Simulation summary

vitreous Zn₂SiO₄, reaction Zn-O + CH3OH → Zn-OCH3 + H-O of one molecule with one Zn-O bond, representative Zn–O bond of 2.11 Å, attacked Zn 4-coordinated by O, leaving O bonded to 1 Si and 3 Zn at 83°, 85° and 125° to the bond, transition state / r2SCAN+rVV10 (remark: a learned potential made the glass; other bonds change too; a higher saddle may lie on the way) / q_Bader(attacked Zn) 1.40 e / net Bader charge on the departing O -1.49 e / Bader charge q of the O from the incoming molecule -1.23 e / q_Bader(transferred H) 0.63 e
vitreous ZnSnO₃, reaction Zn-O + H2 → Zn-H + H-O of one molecule with one Zn-O bond, representative site with a 2.06 Å Zn–O bond, target Zn bound to 5 O, leaving O bound to 2 Sn and 2 Zn inclined at 104°, 109° and 110° to the bond, initial state with the molecule adjacent / r2SCAN+rVV10 (remark: a learned potential made the glass) / q_Bader(attacked Zn) 1.32 e / net Bader charge on the departing O -1.27 e / Bader charge of the molecule-derived attacking H -0.04 e / q_Bader(transferred H) 0.02 e
vitreous InGaZnO₄, reaction Zn-O + CH3OH → Zn-OCH3 + H-O of one molecule with one Zn-O bond, at one 1.97 Å bond picked for a low transition state, with the attacked Zn bonded to 4 O, and the leaving O to 2 Zn and 2 In at angles of 84°, 113° and 166° to the bond, with the molecule beside it, before it reacts / r2SCAN+rVV10 (remark: a learned potential made the glass; other bonds change too) / q_Bader(attacked Zn) 1.30 e / net Bader charge on the departing O -1.30 e / Bader charge q of the O from the incoming molecule -1.26 e / q_Bader(transferred H) 0.65 e